DFT results

1. Au2 Cu8 Si1 [C2/m, monoclinic]: DFT (r2SCAN) formation energy from the elements -0.03 eV/atom
2. Fe6 Ir1 Pt1 [P4/mmm, tetragonal]: DFT (r2SCAN) (remark: metallic, and in good metals electrons carry most of the heat) K/μ 2.62, P-wave velocity VP 5.19 km s⁻¹, shear-wave speed cs 2.61 km s⁻¹, Debye sound velocity vD 2.93 km s⁻¹, Debye temperature θD 372 K, minimum lattice thermal conductivity 1.1 W/m·K
3. Ag2 F7 Fe1 Ni1 [Imma, orthorhombic]: r2SCAN+U shifted to the HSE06 gap calculated optical absorption onset relative to Eg 0.13 eV, direct absorption edge (α = 10 μm⁻¹) 5.45 eV, direct absorption coefficient at 589 nm 0.00 per μm, ideal solar cell efficiency for a 0.5 μm thick absorber with direct absorption only 8.0 %
4. Al1 Co6 Ge1 [P4/mmm, tetragonal]: DFT (r2SCAN) site-resolved magnetic moment (Al) -0.06 μB
5. S4 Sn1 Ti1 [C2/m, monoclinic]: r2SCAN+rVV10 Ti 3d electron count per atom (filled states) 2.5, occupied Ti 3d band centre relative to EF -2.87 eV, Sn 5s electron count per atom (filled states) 1.1, occupied Sn 5s band centre relative to EF -8.37 eV, Sn 5p electron count per atom (filled states) 2.0, S 3p electron count per atom (filled states) 4.6
6. A-site-ordered BaLaMn2O6: r2SCAN+U average net Bader charge per Ba atom 1.57 e, average net Bader charge per La atom 2.18 e, average net Bader charge per Mn atom 1.89 e, average net Bader charge per O atom -1.26 e
7. Ru6 Ti5 Zn1 [Immm, orthorhombic]: DFT (r2SCAN) shear modulus G 104 GPa, elastic modulus (E) 270 GPa, Poisson ratio (ν) 0.30, volumetric mass density 8.88 g/cc, bulk modulus 226 GPa, universal anisotropy index A^U 0.14
8. Br6 K1 Tl3 [P21/c, monoclinic]: r2SCAN+rVV10 hull distance 18 meV/atom, cohesive energy of the solid 2.70 eV/atom, volumetric mass density 5.58 g/cc, formation energy per atom including spin-orbit coupling -0.968 eV/atom